First-principles data

Calculations on one HF molecule in borosilicate glass with four B to 15 Si (modelled as Si30B8O72) (at one cell's bottleneck, in a ring of 8 Si and 8 O atoms, centred 2.22 Å from the nearest atom of the undisturbed glass, closest contact H to O 1.70 Å) with transition-state theory on r2SCAN+rVV10 (remark: not checked against measurements; the glass is a bond-switching model; may hold only below about 10^3 Pa; uncertain by an order of magnitude or more; a real film may be far more permeable) yield a log₁₀ gas permeability in mol·m/(m²·s·Pa), that cell, dilute limit, 25 °C of -15.0. Calculations on one Ne atom in vitreous TiSi₂O₆ (at one cell's bottleneck, in a ring of 2 Ti, 4 Si and 6 O atoms, centred 1.91 Å from the nearest atom of the undisturbed glass, closest contact Ne to O 2.45 Å) with transition-state theory on r2SCAN+rVV10 (remark: not checked against measurements; a learned potential made the glass; uncertain by an order of magnitude or more; a real film may be far more permeable) yield a log₁₀ gas permeability in mol·m/(m²·s·Pa), that cell, dilute limit, 25 °C of -19.8, a log₁₀ gas permeability in mol·m/(m²·s·Pa), that cell, dilute limit, 200 °C of -17.6, a log₁₀ gas permeability in mol·m/(m²·s·Pa), that cell, dilute limit, 400 °C of -16.4 and a log₁₀ gas permeability in mol·m/(m²·s·Pa), that cell, dilute limit, 900 °C of -15.2. Calculations on one Cl2 molecule in OH-containing amorphous SiO₂ (OH/Si molar ratio 1/6, cell composition Si₃₆O₇₅H₆) (at one cell's bottleneck, in a ring of 10 Si and 10 O atoms, centred 1.65 Å from the nearest atom of the undisturbed glass, closest contact Cl to H 2.58 Å) with transition-state theory on r2SCAN+rVV10 (remark: not checked against measurements; the glass is a bond-switching model; may hold only below about 10^3 Pa; uncertain by an order of magnitude or more; a real film may be far more permeable) yield a log₁₀ gas permeability in mol·m/(m²·s·Pa), that cell, dilute limit, 25 °C of -36.4. With transition-state theory on r2SCAN+rVV10, we obtain for one triplet O2 molecule in a-SiOₓ (x = 1.75, Si₄₀O₇₀ model) (at one cell's bottleneck, in a ring of 8 Si and 8 O atoms, centred 2.3 Å from the nearest atom of the undisturbed glass, closest contact O to O 2.65 Å) (remark: not checked against measurements; the glass is a bond-switching model; the search can miss sites where the gas takes an electron or reacts; may hold only below about 10^5 Pa; uncertain by an order of magnitude or more; a real film may be far more permeable) a log₁₀ gas permeability in mol·m/(m²·s·Pa), that cell, dilute limit, 25 °C of -17.0. Calculations on one Kr atom in vitreous HfAl₂O₅ (at one cell's bottleneck, in a ring of 4 Al, 2 Hf and 6 O atoms, centred 1.14 Å from the nearest atom of the undisturbed glass, closest contact Kr to O 2.47 Å) with transition-state theory on r2SCAN+rVV10 (remark: not checked against measurements; a learned potential made the glass; bonds of the glass change; one of the path's saddles is unconfirmed, so the barrier may be too low; a lower path may be missing; uncertain by an order of magnitude or more; a real film may be far more permeable) yield a log₁₀ gas permeability in mol·m/(m²·s·Pa), that cell, dilute limit, 25 °C of -131.9, a log₁₀ gas permeability in mol·m/(m²·s·Pa), that cell, dilute limit, 200 °C of -88.5 and a log₁₀ gas permeability in mol·m/(m²·s·Pa), that cell, dilute limit, 400 °C of -66.6. Calculations on one H2O molecule in vitreous GeSe₂ with transition-state theory on PBE0-D3(BJ) on r2SCAN+rVV10 geometries (remark: not checked against measurements; a learned potential made the glass; may hold only below about 10^3 Pa; uncertain by an order of magnitude or more; a real film may be far more permeable; in some cells a lower path may be missing, or the top is approximate, as no saddle converged, or one of the path's saddles is unconfirmed, so the barrier may be too low) yield a log10 of the permeation coefficient in mol/(m·s·Pa) (low-pressure limit, 25 °C, median of 5 cells) of -15.6. Calculations on one Cl2 molecule in amorphous organosilicate dielectric (SiCOH) containing one -CH3 group per silicon atom (simulated as Si₂₂C₂₂O₃₃H₆₆) (at one supercell's bottleneck, with a closest Cl–H contact of 2.73 Å and its centre 2.22 Å from the nearest atom of the empty host) with transition-state theory on r2SCAN+rVV10 (remark: not checked against measurements; the glass is a bond-switching model; for the intact gas, which may also react with the glass; what the saddle joins is unconfirmed; the barrier is only a lower bound for its path; a lower path may be missing; uncertain by an order of magnitude or more; a real film may be far more permeable) yield a log₁₀ gas permeability in mol·m/(m²·s·Pa), that cell, dilute limit, 25 °C of -16.6, a log₁₀ gas permeability in mol·m/(m²·s·Pa), that cell, dilute limit, 200 °C of -15.9 and a log₁₀ gas permeability in mol·m/(m²·s·Pa), that cell, dilute limit, 400 °C of -15.5. With transition-state theory on r2SCAN+rVV10, we obtain for one triplet O2 molecule in vitreous Al₂O₃ (at one supercell's bottleneck, with a closest O–Al contact of 2.02 Å and its centre 1.2 Å from the nearest atom of the empty host) (remark: not checked against measurements; a learned potential made the glass; bonds of the glass change; the search can miss sites where the gas takes an electron or reacts; for the intact gas, which may also react with the glass; what the saddle joins is unconfirmed; the barrier is only a lower bound for its path; the gas is partly an ion, which semilocal DFT favours; some of the gas's spin passes to the glass; a lower path may be missing; uncertain by an order of magnitude or more; a real film may be far more permeable) a log₁₀ gas permeability in mol·m/(m²·s·Pa), that cell, dilute limit, 25 °C of -90.8, a log₁₀ gas permeability in mol·m/(m²·s·Pa), that cell, dilute limit, 200 °C of -63.1 and a log₁₀ gas permeability in mol·m/(m²·s·Pa), that cell, dilute limit, 400 °C of -49.0.